crystal & space group & system & method & remark & result \\
\hline
Cd$_2$Zn$_3$S$_3$Se$_2$ & R3m & - & r2SCAN & - & hole mass (harmonic mean over directions) 0.423 m_e \\
Janus SnSSe & P3m1 & - & LDA & - & hole mass (harmonic mean over directions) 0.662 m_e; shear modulus (Hill average) 23.89 GPa; Young's modulus (Hill average) 60.63 GPa; elastic constant C11 121.0 GPa; elastic constant C12 35.19 GPa \\
Hg$_2$Zn$_3$S$_4$Se & Imm2 & +1.5% shear strain between [100] and [010] & PBE & - & hole mass (harmonic mean over directions) 0.159 m_e; energy relative to the unstrained cell 0.235 meV/atom; shear stress 0.212 GPa \\
lead zinc sulfide (Pb$_6$ZnS$_7$) & R-3m & - & r2SCAN & - & hole mass (harmonic mean over directions) 0.150 m_e \\
alpha-BiNbO$_4$ & - & - & r2SCAN & - & hole mass (harmonic mean over directions) 2.540 m_e \\
Ti-Pd-Pt-Sn compound Ti$_4$PdPt$_3$Sn$_4$ & P-43m & - & WC & - & hole mass (harmonic mean over directions) 0.777 m_e \\
Y$_2$Si$_2$O$_7$ & P2$_1$/m & +2% uniaxial strain along [100], other dimensions held & revPBE & - & hole mass (harmonic mean over directions) 4.779 m_e \\
ScBi2FeO6 & R3 & +1% biaxial strain in the (0001) plane & PBEsol & - & hole mass (harmonic mean over directions) 3.164 m_e; largest spin moment on one atom 3.938 μB; energy relative to the unstrained cell 2.108 meV/atom; mean in-plane stress, positive in tension 2.828 GPa \\
aluminum zirconium oxide (Al$_2$Zr$_2$O$_7$) & C2/m & - & LDA & - & hole mass (harmonic mean over directions) 1.627 m_e \\
BeZnSTe & Cm & -1.6% biaxial strain in the (001) plane & PBEsol & doubtful & hole mass (harmonic mean over directions) 0.304 m_e \\
MgCdSnGeO6 & R3 & +1.5% biaxial strain in the (0001) plane & optB88-vdW & - & hole mass (harmonic mean over directions) 2.146 m_e \\
h-BN & - & - & SCAN & doubtful & hole mass (harmonic mean over directions) 1.019 m_e \\
CuAsC$_2$O$_6$ & R-3 & - & PBE+U+D3 & - & hole mass (harmonic mean over directions) 2.297 m_e \\
Ba$_2$Al$_4$AsP$_3$ & P2$_1$ & -1.5% uniaxial strain along [100], other dimensions held & PBE & - & hole mass (harmonic mean over directions) 0.780 m_e; energy relative to the unstrained cell 1.649 meV/atom; uniaxial stress, positive in tension -1.371 GPa \\
silver lithium scandium fluoride (Ag$_2$LiScF$_6$) & Fm-3m & at 6 GPa & r2SCAN & - & hole mass (harmonic mean over directions) 2.604 m_e \\
lead cadmium tin sulfide (PbCdSn$_2$S$_4$) & C2/m & - & GLLB-SC & - & hole mass (harmonic mean over directions) 0.258 m_e \\
yttrium titanium aluminum oxide (YTiAl$_2$O$_6$) & I-42m & - & rVV10+U & - & hole mass (harmonic mean over directions) 2.260 m_e; largest spin moment on one atom 0.772 μB \\
GaAl$_4$P$_4$As & R3m & at 4 GPa & r2SCAN & - & hole mass (harmonic mean over directions) 0.355 m_e \\
SiGeN$_2$O & P2$_1$ & - & GLLB-SC & doubtful & hole mass (harmonic mean over directions) 1.880 m_e \\
GeSiO$_4$ & Cmmm & at 2 GPa & GLLB-SC & - & hole mass (harmonic mean over directions) 1.718 m_e \\
Hf4SO7 & P1 & -1% uniaxial strain along [010] & LDA & doubtful & hole mass (harmonic mean over directions) 1.721 m_e \\
lead tin bromide (PbSnBr$_4$) & P4/nmm & - & rVV10 & - & hole mass (harmonic mean over directions) 1.046 m_e \\
Na2Be3S4 & P-6m2 & +2.4% biaxial strain in the (0001) plane & PBE & doubtful & hole mass (harmonic mean over directions) 0.802 m_e \\
SnSiO$_4$ & Cmmm & +4.5% shear strain between [001] and [010] & rev-vdW-DF2 & - & hole mass (harmonic mean over directions) 1.546 m_e; energy relative to the unstrained cell 4.571 meV/atom; shear stress 3.177 GPa \\